crystal, space group, method, energy per atom referenced to the Fmm2 structure [meV/atom]
ordered Mg0.5Zn0.5O, #156, vdW-DF-cx, -23.94